According to PBEsol+D3, α-spodumene (LiAlSi$_{2}$O$_{6}$) (remark: doubtful: it includes the strain energy of another functional's geometry) has an E$_{form}$ of -2.9 eV per atom. Experiment gives LiAlSi2O6 (C2/c) a formation enthalpy of -729.2 kcal/mol (α-spodumene, 298 K).

According to PBE0@PBE, a nanosheet of AsSbBrCl$_{2}$I$_{3}$ has a computed electronic band gap of 4.5 eV.

At the DFT (r2SCAN) level, the (10$\bar{1}$1) surface of rhombohedral ordered Ba$_{0.2}$Sr$_{0.8}$ [R$\bar{3}$m] (10.9 Å slab) shows a work function Φ of 2.4 eV.

According to optB88-vdW, a nanosheet of orthorhombic ordered WS$_{1.5}$Se$_{0.5}$ [Pmc2$_{1}$] (2 layers thick) (remark: doubtful) has an ionization potential (IP) of 5.7 eV.

At the DFT (PBE) level, a (001)-oriented slab of molybdenum digermanide (slab thickness of about 8 Å) shows a density of states within about 0.2 eV of the Fermi energy of 0.692 states/eV per atom.

According to MACE-MPA-0 (machine-learned potential), cobalt-site iron (FeCo) (site 1 of 2) in hexagonal LiCo$_{2}$ [P6$_{3}$/mmc] (1 in every 24 substituted) has an energy of substitution of 0.1 eV.

According to DFT (PBEsol), rhombohedral ordered MgS$_{0.8}$Te$_{0.2}$ [R$\bar{3}$m] has a density of states within about 0.4 eV of the Fermi energy of 0.035 states/eV per atom.

At the DFT (PBEsol) level, bismuth-site selenium (SeBi) in tetragonal Tl$_{2}$SbBi [P4/mmm] (1 in every 8 substituted) shows an energy of substitution of -0.1 eV.

According to DFT (PBE), N substituting for O in RuO2 [P42/mnm] (1 in 16) (remark: doubtful: it includes the strain energy of another functional's geometry) has an energy of substitution of 2.3 eV.

According to SevenNet-l3i5 (machine-learned potential), monoclinic YSc$_{2}$AlN$_{4}$ [P2/m] has a volume of 12 Å³ per atom.

According to DFT (PBE), a neutral O interstitial in CuO [P42/mmc] (32-atom cell) has a density of states within about 0.4 eV of the Fermi energy of 0.531 states/eV per atom.

At the PBE0@PBE level, the (110) surface of 3C-silicon carbide (7.7 Å thick hydrogen-passivated film) shows an ionization potential (IP) of 6.1 eV.